formula  space group  case  theory  remark  net μ_spin per cell [μ_B]  highest spin moment of any atom [μ_B]
ordered Mg0.5Hg0.5O  R-3m, No. 166  Ag_Hg center, sublattice concentration 1/13  optB88-vdW  -  0.988  0.205
HfSn3S6Se2  C2/m  P substituting for S (next to 3 Sn), 1 in 12  PBEsol  doubtful  0.146  0.043